Simulation summary

## RuPtRh₄Co₂Al₈ (P2/m)
r²SCAN results
remark: doubtful: a label or description may not fit the structure that was computed
energy of mixing from RuRh2CoAl4 and PtRh2CoAl4 in the R-3m structure: -8.352 meV/atom